{"formula": "CaSrNF", "sg": "No. 160", "case": "(0001) plane strained biaxially by +1%, remaining dimensions unchanged", "xc": "r²SCAN", "ΔE vs. the undeformed cell [meV per atom]": 1.597, "mean in-plane stress σ∥ (positive = tensile) [GPa]": 1.728}
{"formula": "LiCa4GaAs4", "sg": "No. 8", "case": "+0.8% strain applied along the [001] axis", "xc": "GGA-PBE", "ΔE vs. the undeformed cell [meV per atom]": 0.204, "tension-positive uniaxial stress [GPa]": 0.338}
{"formula": "AgCuBr2", "sg": "P3m1", "case": "+1.5% biaxial strain in the (0001) plane", "xc": "GFN1-xTB (tight binding)", "ΔE vs. the undeformed cell [meV per atom]": 1.849, "mean in-plane stress σ∥ (positive = tensile) [GPa]": 0.719}
{"formula": "Y2GeSiO7", "sg": "Cm", "case": "-1.5% uniaxial strain along [001], other dimensions held", "xc": "SevenNet-l3i5+D3(BJ) (machine-learned potential)", "ΔE vs. the undeformed cell [meV per atom]": 1.653, "tension-positive uniaxial stress [GPa]": -2.614}
{"formula": "SbFeO2F2", "sg": "No. 15", "case": "ε_biax = -1% in the (100) plane", "xc": "SevenNet-0 (machine-learned potential)", "ΔE vs. the undeformed cell [meV per atom]": 0.975, "mean in-plane stress σ∥ (positive = tensile) [GPa]": -1.136}
{"formula": "ordered Ga0.5Al0.5Sb", "sg": "No. 8", "case": "ε_biax = +2.4% in the (001) plane", "xc": "DFT-LDA", "remark": "doubtful", "ΔE vs. the undeformed cell [meV per atom]": 9.620}
{"formula": "Sn2CSi5", "sg": "No. 35", "case": "-2% strain applied along the [100] axis", "xc": "GGA-PBEsol", "remark": "doubtful", "ΔE vs. the undeformed cell [meV per atom]": 2.623, "tension-positive uniaxial stress [GPa]": -1.667}
{"formula": "hexagonal Ge2Sb2Te5", "case": "(0001) plane strained biaxially by -2.4%, remaining dimensions unchanged", "xc": "rVV10", "ΔE vs. the undeformed cell [meV per atom]": 11.84, "mean in-plane stress σ∥ (positive = tensile) [GPa]": -2.636}
{"formula": "SnMgO2", "case": "two-dimensional structure, ε = +3% along the shortest lattice translation, zero transverse strain", "xc": "GGA-PBE", "ΔE vs. the undeformed cell [meV per atom]": 5.552, "σ2D (uniaxial, tensile positive) [N/m]": 1.575}
{"formula": "ordered Ga0.5Al0.5As0.5Sb0.5", "sg": "No. 156", "case": "-1% strain applied along the [1-100] axis", "xc": "SevenNet-0+D3(BJ) (machine-learned potential)", "ΔE vs. the undeformed cell [meV per atom]": 0.468, "tension-positive uniaxial stress [GPa]": -0.581}
{"formula": "Y2ScInN4", "sg": "I-4m2", "case": "+4.5% biaxial strain in the (001) plane", "xc": "MACE-MPA-0 (machine-learned potential)", "ΔE vs. the undeformed cell [meV per atom]": 45.50, "mean in-plane stress σ∥ (positive = tensile) [GPa]": 10.63}
{"formula": "Mn2CoNiSb2", "sg": "No. 160", "case": "ε_biax = +1.6% in the (11-20) plane", "xc": "MACE-MPA-0 (machine-learned potential)", "ΔE vs. the undeformed cell [meV per atom]": 5.506, "mean in-plane stress σ∥ (positive = tensile) [GPa]": 3.113}
{"formula": "ordered Cd0.25Zn0.75Te", "sg": "No. 156", "case": "+1% strain applied along the [0001] axis", "xc": "GGA-PBE", "ΔE vs. the undeformed cell [meV per atom]": 0.649, "tension-positive uniaxial stress [GPa]": 0.722}
{"formula": "CaCu2O4", "sg": "I41/a", "case": "-3% biaxial strain in the (001) plane", "xc": "r²SCAN", "ΔE vs. the undeformed cell [meV per atom]": 14.77, "mean in-plane stress σ∥ (positive = tensile) [GPa]": -7.126}
{"formula": "La3TiAl2O9", "sg": "P4/mmm", "case": "-1% uniaxial strain along [110]", "xc": "PET-OMat-S (machine-learned potential)", "ΔE vs. the undeformed cell [meV per atom]": 0.984, "tension-positive uniaxial stress [GPa]": -2.755}
{"formula": "Ca2MgPbGe2", "sg": "No. 115", "case": "ε_biax = -2.4% in the (110) plane", "xc": "MACE-MPA-0 (machine-learned potential)", "ΔE vs. the undeformed cell [meV per atom]": 8.527, "mean in-plane stress σ∥ (positive = tensile) [GPa]": -2.105}
{"formula": "ordered Ge0.5Si0.5O2", "sg": "No. 65", "case": "under +2.25% shear between [001] and [100]", "xc": "PBE+D3(BJ)", "ΔE vs. the undeformed cell [meV per atom]": 2.822, "shear stress τ [GPa]": 4.570}
{"formula": "ordered Ga0.75Al0.25N", "sg": "No. 215", "case": "ε_biax = +3% in the (110) plane", "xc": "GGA-PBE", "ΔE vs. the undeformed cell [meV per atom]": 24.99, "mean in-plane stress σ∥ (positive = tensile) [GPa]": 11.01}
{"formula": "ordered RuGe0.25Si0.75", "sg": "No. 146", "case": "ε_biax = +1.2% in the (11-20) plane", "xc": "GGA-PBEsol", "ΔE vs. the undeformed cell [meV per atom]": 4.767, "mean in-plane stress σ∥ (positive = tensile) [GPa]": 4.750}
{"formula": "B1 PbS", "case": "+1% strain applied along the [110] axis", "xc": "GGA-PBEsol", "ΔE vs. the undeformed cell [meV per atom]": 0.469, "tension-positive uniaxial stress [GPa]": 0.625}
{"formula": "ordered Sc0.5Al0.5N", "sg": "No. 123", "case": "ε_biax = +1% in the (001) plane", "xc": "PET-MAD-S 1.6 (machine-learned potential)", "ΔE vs. the undeformed cell [meV per atom]": 2.750, "mean in-plane stress σ∥ (positive = tensile) [GPa]": 4.305}
{"formula": "Ba3ZrTi2O9", "sg": "P4/mmm", "case": "+1.5% biaxial strain in the (100) plane", "xc": "rigid-ion Morse (force field)", "ΔE vs. the undeformed cell [meV per atom]": 5.604, "mean in-plane stress σ∥ (positive = tensile) [GPa]": 4.304}
{"formula": "CuAlC2O6", "sg": "No. 148", "case": "ε_biax = -0.75% in the (0001) plane", "xc": "MACE-MPA-0 (machine-learned potential)", "ΔE vs. the undeformed cell [meV per atom]": 0.901, "mean in-plane stress σ∥ (positive = tensile) [GPa]": -1.998}
{"formula": "NiPt3Si4", "sg": "No. 6", "case": "ε_biax = +1% in the (100) plane", "xc": "SevenNet-0 (machine-learned potential)", "ΔE vs. the undeformed cell [meV per atom]": 1.443, "mean in-plane stress σ∥ (positive = tensile) [GPa]": 1.569}